Calculated properties

Crystal & Symmetry & Case & Functional & Result \\
\hline
Zr3S3Se2Te & P3m1 & - & optB86b-vdW & density of states within about 0.2 eV of the Fermi level 0.211 states/eV per atom \\
BaPdAs & P$\bar{6}$m2 & - & r2SCAN meta-GGA & density of states within about 0.2 eV of the Fermi level 0.568 states/eV per atom; mean Fermi velocity 4.856 10⁵ m/s \\
Ag2SnSb & R3m & - & HISS & density of states within about 0.2 eV of the Fermi level 0.327 states/eV per atom; mean Fermi velocity 9.594 10⁵ m/s \\
δ-AuSn & - & -2.4% isotropic strain within the (0001) plane & PBEsol+SOC & density of states within about 0.2 eV of the Fermi level 0.354 states/eV per atom; mean Fermi velocity 10.88 10⁵ m/s \\
ordered Ti$_{0.75}$Zr$_{0.25}$C & P$\bar{6}$m2 & - & rSCAN & density of states within about 0.2 eV of the Fermi level 0.140 states/eV per atom \\
CdPtSn2O6 & Cmmm & at 6 GPa & optB88-vdW & density of states within about 0.2 eV of the Fermi level 0.073 states/eV per atom \\
Cu$_2$HgPbS$_4$ & I$\bar{4}$2m & - & LAK & density of states within about 0.2 eV of the Fermi level 0.252 states/eV per atom \\
TaTi$_2$SiC$_4$ & P3m1 & under 4.5 GPa & HSE06 hybrid DFT & density of states within about 0.2 eV of the Fermi level 0.361 states/eV per atom \\